Q: What does SG4 give for Cu2GeS2Te [Imm2] (remark: without LO-TO splitting)?
A: The highest Γ-point phonon frequency is 368 cm-1.

Task: estimate the EAM (force field) result for Ti2Pt3 [Cmcm] (remark: without LO-TO splitting).
Answer: highest Γ-point phonon frequency 273 cm-1

Q: What does PET-OMat-S (machine-learned potential) give for Co3 Pd5 Pt2 [P4/mmm] (remark: without LO-TO splitting)?
A: The highest Γ-point phonon frequency is 234 cm-1.

Q: What does PET-OMat-S (machine-learned potential) give for Au4 Ca1 Sn4 Sr1 [P4mm] (remark: without LO-TO splitting)?
A: The highest Γ-point phonon frequency is 175 cm-1.

Task: estimate the SevenNet-0 (machine-learned potential) result for Al2 Ba3 O6 [I4/mmm] (remark: without LO-TO splitting).
Answer: highest Γ-point phonon frequency 657 cm-1

Q: What does HSE06 give for Br3 Hg1 K1 [Pm-3m] (remark: without LO-TO splitting)?
A: The highest Γ-point phonon frequency is 139 cm-1.

Q: What does PET-OMat-S (machine-learned potential) give for Pd5Li [Cmmm] (remark: without LO-TO splitting)?
A: The highest Γ-point phonon frequency is 352 cm-1.

Task: estimate the SevenNet-l3i5 (machine-learned potential) result for CdRhTe [F-43m] (remark: without LO-TO splitting).
Answer: highest Γ-point phonon frequency 131 cm-1

Q: What does PET-OMat-S (machine-learned potential) give for Co4 Rh1 Ti3 [R-3m] (remark: without LO-TO splitting)?
A: The highest Γ-point phonon frequency is 313 cm-1.

Q: What does PBEsol give for Bi1 In4 S3 [I4/mmm] (remark: without LO-TO splitting)?
A: The highest Γ-point phonon frequency is 201 cm-1.

Q: What does PBEsol give for Ba1 S6 Ta4 [P4/mmm] (remark: without LO-TO splitting)?
A: The highest Γ-point phonon frequency is 378 cm-1.

Task: estimate the MACE-MPA-0 (machine-learned potential) result for Co4 Ir3 Ru1 [Pmmm] (remark: without LO-TO splitting).
Answer: highest Γ-point phonon frequency 200 cm-1

Task: estimate the PET-OMat-S+D3(BJ) (machine-learned potential) result for Na1 Nb1 O3 [Pm-3m] (under 8 GPa pressure) (remark: without LO-TO splitting).
Answer: highest Γ-point phonon frequency 590 cm-1

Q: What does PBEsol give for Ru1 S4 W3 [P-1] (remark: without LO-TO splitting)?
A: The highest Γ-point phonon frequency is 478 cm-1.

Q: What does PET-OMat-S (machine-learned potential) give for Al2 Ni5 Pd1 [I4/mmm] (remark: without LO-TO splitting)?
A: The highest Γ-point phonon frequency is 347 cm-1.

Task: estimate the r2SCAN+D3(BJ) result for C18H12N2Se2 [P-1] (remark: doubtful: it relaxed to a cell whose proportions differ from the given one's by over 8%; without LO-TO splitting).
Answer: highest Γ-point phonon frequency 3318 cm-1